{"compound": "hydroxylated (-111)-oriented monoclinic HfO2 surface with 2.3 × 10¹⁴ terminal and 2.3 × 10¹⁴ bridging OH per cm²", "system": "gain peak (mostly the wag of CH2 bonded to Al and C) in the infrared difference spectrum (after less before, reacting groups only, field normal to the surface, 20 cm-1 line width) of the step O-H* + AlEt3 → O-AlEt2* + C2H6, 1.3 nm² supercell", "method": "r²SCAN+rVV10", "remark": "not checked against measurements; the product may have lower forms", "gain in integrated IR intensity per cell, taken as that of one line of matching height [km/mol]": 4.0}
{"compound": "Ru(0001), with a quarter layer of O in hcp hollows (2×2)", "system": "gain peak (mostly the C-H stretch of CH3 bonded to N; the 2nd highest in wavenumber of 3 such) in the infrared difference spectrum (after less before, reacting groups only, field normal to the surface, 20 cm-1 line width) of the step Hf(NMe2)4 → Hf(NMe2)3* + NMe2*, 1.0 nm² cell", "method": "r²SCAN+rVV10", "remark": "not checked against measurements; the product may have lower forms", "gain in integrated IR intensity per cell, taken as that of one line of matching height [km/mol]": 5.4}
{"compound": "α-cristobalite SiO2(101) surface with 4.9 single silanol groups per nm²", "system": "gain peak (mostly the O-H stretch of weakly hydrogen-bonded OH bonded to Si; the 2nd highest in wavenumber of 3 such) in the infrared difference spectrum (after less before, reacting groups only, field normal to the surface, 20 cm-1 line width) of the step O-H* + MoOCl4 → O-MoOCl3* + HCl, 1.6 nm² supercell", "method": "r²SCAN+rVV10", "remark": "not checked against measurements; the product may have lower forms", "gain in integrated IR intensity per cell, taken as that of one line of matching height [km/mol]": 13}
{"compound": "surface-hydroxylated α-Al2O3(0001) with bridge-bonded OH at an areal density of 15.3 nm⁻²", "system": "gain peak (mostly the umbrella of CH3 bonded to Si) in the infrared difference spectrum (after less before, reacting groups only, field normal to the surface, 20 cm-1 line width) of the step O-H* + O-SiMe2(NMe2)* → (O)2SiMe2* + HNMe2 (earlier: SiMe2(NMe2)2 binds at O-H and loses NMe2 as HNMe2), 1.4 nm² supercell", "method": "r²SCAN+rVV10", "remark": "not checked against measurements; the product may have lower forms", "gain in integrated IR intensity per cell, taken as that of one line of matching height [km/mol]": 29}
{"compound": "2×1-reconstructed (100) face of germanium with each row consisting of identically oriented SH–Ge–Ge–H dimers", "system": "gain peak (mostly the antisymmetric deformation of CH3 bonded to Si) in the infrared difference spectrum (after less before, reacting groups only, field normal to the surface, 20 cm-1 line width) of the step S-H* + SiMe3(NMe2) → S-SiMe3* + HNMe2, 1.3 nm² supercell", "method": "r²SCAN+rVV10", "remark": "not checked against measurements; the product may have lower forms", "gain in integrated IR intensity per cell, taken as that of one line of matching height [km/mol]": 7.3}
{"compound": "clean Si0.25Ge0.75(001)-(2×1) surface", "system": "gain peak (mostly the Si-H stretch of SiH bonded to two Ge and Si) in the infrared difference spectrum (after less before, reacting groups only, field normal to the surface, 20 cm-1 line width) of the step SiH3CH3(g) → SiH2CH3* + H* (at the two atoms of one dimer (bare Si and bare Si)), 2.5 nm² supercell", "method": "r²SCAN+rVV10", "remark": "not checked against measurements; the product may have lower forms", "gain in integrated IR intensity per cell, taken as that of one line of matching height [km/mol]": 13}
{"compound": "clean Ir(111)", "system": "gain peak (mostly the antisymmetric deformation of CH3 bonded to Ir) in the infrared difference spectrum (after less before, reacting groups only, field normal to the surface, 20 cm-1 line width) of the step Pt(MeCp)Me3 → Pt(MeCp)Me2* + Me*, 1.0 nm² supercell", "method": "r²SCAN+rVV10", "remark": "not checked against measurements; other bonds also changed, which the equation doesn't show; the product may have lower forms", "gain in integrated IR intensity per cell, taken as that of one line of matching height [km/mol]": 1.1}
{"compound": "H-saturated Si(100)-2×1 (two H per dimer, one on each Si)", "system": "gain peak (mostly the antisymmetric C-H stretch of CH3 bonded to N) in the infrared difference spectrum (after less before, reacting groups only, field normal to the surface, 20 cm-1 line width) of the step Si-H* + Mo(NtBu)2(NMe2)2 → Si-Mo(NtBu)2(NMe2)* + HNMe2, 1.2 nm² supercell", "method": "r²SCAN+rVV10", "remark": "not checked against measurements; the product may have lower forms", "gain in integrated IR intensity per cell, taken as that of one line of matching height [km/mol]": 50}
{"compound": "Mo(110)-(2×1)-O with O in threefold hollows at half-monolayer coverage", "system": "gain peak (mostly the antisymmetric deformation of CH3 bonded to Si) in the infrared difference spectrum (after less before, reacting groups only, field normal to the surface, 20 cm-1 line width) of the step SiMe3(NMe2) → SiMe3* + NMe2*, 1.1 nm² supercell", "method": "r²SCAN+rVV10", "remark": "not checked against measurements; the product may have lower forms", "gain in integrated IR intensity per cell, taken as that of one line of matching height [km/mol]": 5.5}
{"compound": "saturated GaN(10-10) with one Ga–NH2 bond per topmost Ga and one N–H bond per topmost N", "system": "gain peak (mostly the bend of NH bonded to Ga and Si) in the infrared difference spectrum (after less before, reacting groups only, field normal to the surface, 20 cm-1 line width) of the step N-H* + SiMe3(NMe2) → N-SiMe3* + HNMe2, 1.0 nm² supercell", "method": "r²SCAN+rVV10", "remark": "not checked against measurements; the product may have lower forms", "gain in integrated IR intensity per cell, taken as that of one line of matching height [km/mol]": 33}
{"compound": "Si0.5Ge0.5(100) dimer row with OH on Si and H on Ge in every dimer, alternating side to side", "system": "gain peak (mostly the O-H stretch of weakly hydrogen-bonded OH bonded to Si) in the infrared difference spectrum (after less before, reacting groups only, field normal to the surface, 20 cm-1 line width) of the step O-H* + HfCl4 → O-HfCl3* + HCl, 1.2 nm² supercell", "method": "r²SCAN+rVV10", "remark": "not checked against measurements; one random arrangement of the alloy; the product may have lower forms", "gain in integrated IR intensity per cell, taken as that of one line of matching height [km/mol]": 67}